Computed values

| crystal | case | theory | remark | electric quadrupole coupling constant C_Q of the O-17 nucleus [MHz] |
|---|---|---|---|---|
| amorphous InZnO_x (In/Zn = 1/3) | O atom (bonded to 1 In and 2 Zn; 1.99 Å from the defect) at interstitial H (charge -1; as a hydroxyl; nearest metals Zn at 2.4 Å, Zn at 2.9 Å, In at 2.9 Å, Zn at 2.9 Å and In at 3.0 Å) | HSE06 on r²SCAN geometries | such values missed their lab check; a learned potential made the glass; it may ionize in a larger cell; metals trap two of the electrons, and in HSE06 such forms are almost never as stable as charge +1; includes a lasting rearrangement of the glass | 4.13 |